PET-MAD-S 1.6 (machine-learned potential) gives Ge10Sn3SiC2 (space group Cm) an isotropic shear modulus μ (Hill approximation) of 42.80 GPa, a modulus of elasticity (Hill average) of 108.0 GPa, a maximum zone-centre phonon frequency ω_max of the modelled cell of 541.6 cm^-1, an enthalpy of mixing ΔH_mix from the Cmm2 end members Ge₅Si₂C and Ge₅Sn₂C of 16.76 meV per atom, a Poisson's ratio ν_H in the Hill approximation of 0.262 and a Vickers hardness (empirical model) of 6.462 GPa.
PET-OMat-S (machine-learned potential) gives monoclinic Hg₃SSe₂ (space group Cc) an isotropic shear modulus μ (Hill approximation) of 15.12 GPa, a modulus of elasticity (Hill average) of 40.58 GPa, a Poisson's ratio ν_H in the Hill approximation of 0.342, a longitudinal wave velocity of the polycrystalline aggregate of 2.910 km/s, a polycrystalline shear wave velocity of 1.427 km/s and a Debye characteristic temperature from elastic data of 154.4 K.
PET-OMat-S (machine-learned potential) gives rhombohedral CsHf₄K₃Te₈ (space group R3m) an isotropic shear modulus μ (Hill approximation) of 17.28 GPa, a modulus of elasticity (Hill average) of 43.95 GPa, a stiffness matrix element C11 of 52.66 GPa, a stiffness matrix element C12 of 17.72 GPa, a stiffness matrix element C13 of 23.11 GPa and a stiffness matrix element C33 of 56.89 GPa.
PET-OMAD-S (machine-learned potential) predicts that monoclinic CTe₂Y₄ (space group C2/m) has an isotropic shear modulus μ (Hill approximation) of 46.24 GPa, a modulus of elasticity (Hill average) of 112.7 GPa, a Poisson's ratio ν_H in the Hill approximation of 0.218, a longitudinal wave velocity of the polycrystalline aggregate of 4.569 km/s, a polycrystalline shear wave velocity of 2.742 km/s and a Debye characteristic temperature from elastic data of 313.0 K.
MACE-MPA-0 (machine-learned potential) gives hexagonal AuCu₂Hf₃Zn₃ (space group P6̄2m) (remark: doubtful: it relaxed to a cell whose proportions differ from the given one's by over 8%) an isotropic shear modulus μ (Hill approximation) of 39.38 GPa, a modulus of elasticity (Hill average) of 106.8 GPa, a stiffness matrix element C11 of 184.9 GPa, a stiffness matrix element C12 of 78.13 GPa, a stiffness matrix element C13 of 114.5 GPa and a stiffness matrix element C33 of 130.9 GPa.
PET-OMat-S (machine-learned potential) gives monoclinic As₃MgP (space group Pc) an isotropic shear modulus μ (Hill approximation) of 27.31 GPa, a modulus of elasticity (Hill average) of 68.19 GPa, a maximum zone-centre phonon frequency ω_max of the modelled cell of 360.7 cm^-1, an enthalpy of mixing ΔH_mix from the P21/c end members MgP₄ and MgAs₄ of 22.85 meV per atom, a Poisson's ratio ν_H in the Hill approximation of 0.248 and a longitudinal wave velocity of the polycrystalline aggregate of 4.492 km/s.
rev-vdW-DF2 predicts that monoclinic GaInSTe (space group Pm) has an isotropic shear modulus μ (Hill approximation) of 14.21 GPa, a modulus of elasticity (Hill average) of 36.05 GPa, a maximum zone-centre phonon frequency ω_max of the modelled cell of 273.5 cm^-1, an enthalpy of mixing ΔH_mix from the R3m end members Ga₂TeS and In₂TeS of 11.61 meV per atom and a Poisson's ratio ν_H in the Hill approximation of 0.269.
PET-MAD-S 1.6 (machine-learned potential) predicts that tetragonal AlCu₂Zr₅ (space group I4/mmm) has an isotropic shear modulus μ (Hill approximation) of 35.39 GPa, a modulus of elasticity (Hill average) of 95.42 GPa, a stiffness matrix element C11 of 136.8 GPa, a stiffness matrix element C12 of 78.84 GPa, a stiffness matrix element C13 of 92.97 GPa and a stiffness matrix element C33 of 141.7 GPa.
PET-OMat-S (machine-learned potential) gives cubic Ca₈CdSi₄Zn₃ (space group Pm3̄m) an isotropic shear modulus μ (Hill approximation) of 28.57 GPa, a modulus of elasticity (Hill average) of 68.69 GPa, a maximum zone-centre phonon frequency ω_max of the modelled cell of 222.6 cm^-1, an enthalpy of mixing ΔH_mix from the Fm3̄m end members Ca₂ZnSi and Ca₂CdSi of 0.622 meV per atom, a Poisson's ratio ν_H in the Hill approximation of 0.202 and a longitudinal wave velocity of the polycrystalline aggregate of 4.914 km/s.
r²SCAN gives MgHgSe2 (space group Cm) an isotropic shear modulus μ (Hill approximation) of 15.59 GPa, a modulus of elasticity (Hill average) of 42.34 GPa, a Poisson's ratio ν_H in the Hill approximation of 0.358, a longitudinal wave velocity of the polycrystalline aggregate of 3.511 km/s, a polycrystalline shear wave velocity of 1.652 km/s and a Debye characteristic temperature from elastic data of 182.7 K.
PET-OMat-S (machine-learned potential) predicts that orthorhombic C₄Hf₅N (space group Immm) has an isotropic shear modulus μ (Hill approximation) of 179.6 GPa, a modulus of elasticity (Hill average) of 431.4 GPa, a Poisson's ratio ν_H in the Hill approximation of 0.201, a longitudinal wave velocity of the polycrystalline aggregate of 6.120 km/s, a polycrystalline shear wave velocity of 3.743 km/s and a Debye characteristic temperature from elastic data of 532.1 K.
GGA-PBEsol predicts that cubic InIrRhZn (space group P4̄3m) has an isotropic shear modulus μ (Hill approximation) of 82.81 GPa, a modulus of elasticity (Hill average) of 218.7 GPa, a stiffness matrix element C11 of 278.4 GPa, a stiffness matrix element C12 of 165.2 GPa, a stiffness matrix element C44 of 106.9 GPa and a maximum zone-centre phonon frequency ω_max of the modelled cell of 237.8 cm^-1.
PET-MAD-S 1.6 (machine-learned potential) gives cubic Hf₂MoPd (space group Fm3̄m) an isotropic shear modulus μ (Hill approximation) of 85.97 GPa, a modulus of elasticity (Hill average) of 217.1 GPa, a stiffness matrix element C11 of 247.7 GPa, a stiffness matrix element C12 of 105.0 GPa, a stiffness matrix element C44 of 97.39 GPa and a Poisson's ratio ν_H in the Hill approximation of 0.263.
PET-OMAD-S+D3(BJ) (machine-learned potential) predicts that Al4As3Sb (space group Cm) has an isotropic shear modulus μ (Hill approximation) of 32.79 GPa, a modulus of elasticity (Hill average) of 84.62 GPa, a Poisson's ratio ν_H in the Hill approximation of 0.290 and a Vickers hardness (empirical model) of 4.952 GPa.
CAM-B3LYP predicts that rhombohedral CoF₆LiMgNa (space group R3) has an isotropic shear modulus μ (Hill approximation) of 38.74 GPa, a modulus of elasticity (Hill average) of 100.3 GPa, a stiffness matrix element C11 of 132.5 GPa, a stiffness matrix element C12 of 55.50 GPa, a stiffness matrix element C13 of 56.54 GPa and a stiffness matrix element C33 of 128.6 GPa.
PET-MAD-S 1.6 (machine-learned potential) gives Hf2MoZn2 (space group Cmmm) an isotropic shear modulus μ (Hill approximation) of 44.55 GPa, a modulus of elasticity (Hill average) of 119.0 GPa, a Poisson's ratio ν_H in the Hill approximation of 0.335, a longitudinal wave velocity of the polycrystalline aggregate of 4.038 km/s, a polycrystalline shear wave velocity of 2.010 km/s and a Debye characteristic temperature from elastic data of 258.2 K.
PET-OMat-S (machine-learned potential) predicts that tetragonal Mg₄Zn₅Zr (space group P4/mmm) has an isotropic shear modulus μ (Hill approximation) of 21.10 GPa, a modulus of elasticity (Hill average) of 56.41 GPa, a stiffness matrix element C11 of 66.96 GPa, a stiffness matrix element C12 of 52.95 GPa, a stiffness matrix element C13 of 53.70 GPa and a stiffness matrix element C33 of 64.32 GPa.
MACE-MPA-0 (machine-learned potential) predicts that monoclinic Al₄As₄GaInP₂ (space group C2/m) has an isotropic shear modulus μ (Hill approximation) of 37.99 GPa, a modulus of elasticity (Hill average) of 99.07 GPa, a maximum zone-centre phonon frequency ω_max of the modelled cell of 244.4 cm^-1, an enthalpy of mixing ΔH_mix from the Immm end members GaAl₂PAs₂ and InAl₂PAs₂ of 0.845 meV per atom, a Poisson's ratio ν_H in the Hill approximation of 0.304 and a longitudinal wave velocity of the polycrystalline aggregate of 5.258 km/s.
MACE-MPA-0 (machine-learned potential) gives cubic As₃B₄P (space group P4̄3m) an isotropic shear modulus μ (Hill approximation) of 83.44 GPa, a modulus of elasticity (Hill average) of 215.8 GPa, a maximum zone-centre phonon frequency ω_max of the modelled cell of 570.8 cm^-1, an enthalpy of mixing ΔH_mix from the F4̄3m end members BP and BAs of 2.260 meV per atom, a Poisson's ratio ν_H in the Hill approximation of 0.293 and a Vickers hardness (empirical model) of 12.60 GPa.
SevenNet-0+D3(BJ) (machine-learned potential) predicts that monoclinic K₂S₄SrZn₂ (space group C2/m) has an isotropic shear modulus μ (Hill approximation) of 13.82 GPa, a modulus of elasticity (Hill average) of 35.79 GPa, a Poisson's ratio ν_H in the Hill approximation of 0.295, a longitudinal wave velocity of the polycrystalline aggregate of 3.859 km/s, a polycrystalline shear wave velocity of 2.081 km/s and a Debye characteristic temperature from elastic data of 237.9 K.
PET-OMat-S (machine-learned potential) predicts that tetragonal Cr₄Mo₃ (space group I4/mmm) has an isotropic shear modulus μ (Hill approximation) of 97.45 GPa, a modulus of elasticity (Hill average) of 256.1 GPa, a stiffness matrix element C11 of 405.7 GPa, a stiffness matrix element C12 of 129.6 GPa, a stiffness matrix element C13 of 146.1 GPa and a stiffness matrix element C33 of 412.4 GPa.
PET-OMat-S (machine-learned potential) predicts that tetragonal CoCuNi (space group P4/nmm) has an isotropic shear modulus μ (Hill approximation) of 78.12 GPa, a modulus of elasticity (Hill average) of 203.6 GPa, a stiffness matrix element C11 of 307.1 GPa, a stiffness matrix element C12 of 71.46 GPa, a stiffness matrix element C13 of 141.8 GPa and a stiffness matrix element C33 of 230.1 GPa.
PET-OMat-S (machine-learned potential) predicts that ScAuGa (space group P63/mmc) has an isotropic shear modulus μ (Hill approximation) of 45.17 GPa, a modulus of elasticity (Hill average) of 117.7 GPa, a stiffness matrix element C11 of 205.7 GPa, a stiffness matrix element C12 of 91.75 GPa, a stiffness matrix element C13 of 57.04 GPa and a stiffness matrix element C33 of 120.5 GPa.
PET-OMat-S (machine-learned potential) predicts that triclinic Co₃Ge₃NiSiTi₂ (space group P1) has an isotropic shear modulus μ (Hill approximation) of 52.12 GPa, a modulus of elasticity (Hill average) of 140.4 GPa, a maximum zone-centre phonon frequency ω_max of the modelled cell of 453.2 cm^-1, an enthalpy of mixing ΔH_mix from the C222 end members Ti₂Co₃NiSi₄ and Ti₂Co₃NiGe₄ of 0.873 meV per atom, a Poisson's ratio ν_H in the Hill approximation of 0.347 and a longitudinal wave velocity of the polycrystalline aggregate of 5.651 km/s.
GGA-PBEsol gives hexagonal CSY₂ (space group P6₃/mmc) an isotropic shear modulus μ (Hill approximation) of 76.70 GPa, a modulus of elasticity (Hill average) of 187.4 GPa, a stiffness matrix element C11 of 210.9 GPa, a stiffness matrix element C12 of 64.63 GPa, a stiffness matrix element C13 of 56.28 GPa and a stiffness matrix element C33 of 233.8 GPa.
MACE-MPA-0 (machine-learned potential) gives tetragonal Au₄CaPt₂ (space group I4/mmm) an isotropic shear modulus μ (Hill approximation) of 27.17 GPa, a modulus of elasticity (Hill average) of 75.64 GPa, a stiffness matrix element C11 of 139.0 GPa, a stiffness matrix element C12 of 117.4 GPa, a stiffness matrix element C13 of 83.64 GPa and a stiffness matrix element C33 of 205.7 GPa.
GGA-PBEsol predicts that tetragonal BaPo₂Sr (space group P4/mmm) has an isotropic shear modulus μ (Hill approximation) of 17.07 GPa, a modulus of elasticity (Hill average) of 43.05 GPa, an enthalpy of mixing ΔH_mix from the Fm3̄m end members BaPo and SrPo of 17.95 meV per atom, a Poisson's ratio ν_H in the Hill approximation of 0.261, a longitudinal wave velocity of the polycrystalline aggregate of 2.870 km/s and a polycrystalline shear wave velocity of 1.632 km/s.
r²SCAN predicts that orthorhombic Al₃Co₃Li₃Nb₂Ta (space group Imm2) has an isotropic shear modulus μ (Hill approximation) of 105.5 GPa, a modulus of elasticity (Hill average) of 258.9 GPa, an enthalpy of mixing ΔH_mix from the F4̄3m end members LiTaCoAl and LiNbCoAl of -0.284 meV per atom, a Poisson's ratio ν_H in the Hill approximation of 0.227, a longitudinal wave velocity of the polycrystalline aggregate of 6.574 km/s and a polycrystalline shear wave velocity of 3.907 km/s.
MACE-MPA-0 (machine-learned potential) gives monoclinic OTi₅ (space group C2/c) an isotropic shear modulus μ (Hill approximation) of 42.97 GPa, a modulus of elasticity (Hill average) of 116.1 GPa, a Poisson's ratio ν_H in the Hill approximation of 0.351, a longitudinal wave velocity of the polycrystalline aggregate of 6.262 km/s, a polycrystalline shear wave velocity of 3.003 km/s and a Debye characteristic temperature from elastic data of 409.2 K.
PET-OMat-S (machine-learned potential) predicts that rhombohedral AsGaInN (space group R3m) has an isotropic shear modulus μ (Hill approximation) of 27.78 GPa, a modulus of elasticity (Hill average) of 73.88 GPa, a stiffness matrix element C11 of 104.9 GPa, a stiffness matrix element C12 of 57.07 GPa, a stiffness matrix element C13 of 42.95 GPa and a stiffness matrix element C33 of 161.1 GPa.
EAM (force field) predicts that monoclinic FeNi₆Pd₂ (space group C2/m) has an isotropic shear modulus μ (Hill approximation) of 56.08 GPa, a modulus of elasticity (Hill average) of 149.7 GPa, a Poisson's ratio ν_H in the Hill approximation of 0.335, a longitudinal wave velocity of the polycrystalline aggregate of 4.856 km/s, a polycrystalline shear wave velocity of 2.422 km/s and a Debye characteristic temperature from elastic data of 353.5 K.
SevenNet-0 (machine-learned potential) predicts that rhombohedral AlGaSe₃ (space group R3c) has an isotropic shear modulus μ (Hill approximation) of 14.01 GPa, a modulus of elasticity (Hill average) of 39.51 GPa, a stiffness matrix element C11 of 106.2 GPa, a stiffness matrix element C12 of 85.17 GPa, a stiffness matrix element C13 of 44.54 GPa and a stiffness matrix element C33 of 102.6 GPa.